Q: What does r2SCAN+rVV10 give for the reaction O-GaMe2* + Me2NNH2 → O-GaMe(NHNMe2)* + CH4 (co-reactant's ligand exchange; following O-H* + GaMe3 → O-GaMe2* + CH4; the grafted Ga is bonded to one O and one OH of the surface) on α-cristobalite SiO2(101) at a hydroxyl coverage of 4.9 nm⁻² (one OH per silanol Si) (simulation box cross-sectional area: 1.63 nm2)?
A: The saddle-point distance R(Ga···N) of the bond formed in the reaction is 2.02 Å, the saddle-point distance R(H···O) of the bond formed in the reaction is 1.52 Å, the saddle-point distance R(H···C) of the bond formed in the reaction is 1.29 Å, the saddle-point distance R(N···H) of the bond broken in the reaction is 1.08 Å, the saddle-point distance R(O···H) of the bond broken in the reaction is 1.38 Å and the saddle-point distance R(Ga···C) of the bond broken in the reaction is 2.16 Å.

Q: What does r2SCAN+rVV10 give for the reaction Ga(CH3)3(g) → Ga(CH3)2* + CH3* (dissociative adsorption; Ga(CH3)2 goes to the N atom and CH3 to the Ga atom) at two bonded surface atoms (bare Ga and bare N) on clean In0.25Ga0.75N (10-10) (slab model with a 1.39 nm² lateral cell) (remark: one random arrangement of the alloy; the saddle may be that of another motion)?
A: The R(Ga-N) in the transition-state geometry, new bond is 2.04 Å, the R(C-Ga) in the transition-state geometry, new bond is 2.71 Å, the R(Ga-C) in the transition-state geometry, bond broken is 2.03 Å and the minimum possible magnitude of the imaginary frequency at the saddle point is 40 1/cm.